Simulation summary

compound & symmetry & case & functional & remark & substitution energy [eV] \\
\hline
Hg2ZnSTe2 & Cm & Se incorporated on the Te sublattice (site 2 of 4), 1 out of 12 & r2SCAN+rVV10 & - & -0.42 \\
Ga2Ti2O7 & P21/c & Al substituting for Ga, 1 in 8 & r2SCAN+D3(BJ) & doubtful: it includes the strain energy of another functional's geometry & -2.94 \\